Formula; Space group; System; Functional; Remark; Result
Zn₂Ge₂AsP₃; C2; As vacancy (VAs); r2SCAN with HSE06 band edges; further charges may be stable; "no. of unpaired e⁻ (charge 0) 1; no. of unpaired e⁻ (charge -1) 0.00"
Cu3PSe4; I-42m; (101) surface, ending in half a plane of Cu over Se and Cu, from the bulk band edges; r²SCAN; -; EA 4.3 eV
alpha-titanium silicon carbide; -; dilute solid solution of aluminum; r²SCAN; it replaces Si; "enthalpy of solution at saturation -0.07 eV; ΔV 2.8 Å³ per solute atom"
Ga₂Y₄O₉; P2₁/c; Cr substituting for Ga (CrGa), 4e site (0.45, 0.17, 0.12); r2SCAN with HSE06 band edges; -; 300 K emission peak width (FWHM) for capture of a VBM hole by the 0 charge state 0.79 eV
rhodium diarsenide; P2₁/c; Se substituting for As (SeAs), 4e site (0.34, 0.63, 0.13); HSE06; further charges may be stable; "(+1/0) CTL above the VBM 0.71 eV; (+1/0) CTL below the CBM 0.01 eV"
Ni4Ge3Si; P21/m; dilute Au solute; r²SCAN; it replaces Ni; "enthalpy of solution at saturation 0.88 eV; ΔV 9.5 Å³ per solute atom"
ordered Hf₀.₅Zr₀.₅O₂; Pc; H–Y defect pair (Hᵢ–Y_Zr), alloy in an ordered configuration; HSE06; the host may rearrange around Y_Zr(+1); pair binding energy (> 0 is attractive) for Fermi level at the host's own trapped hole's level 0.02 eV
M'-type lutetium tantalate; -; Lu vacancy diffusion, ion charge: 3, path: the easiest; r2SCAN on a learned potential's paths; -; migration barrier 2.59 eV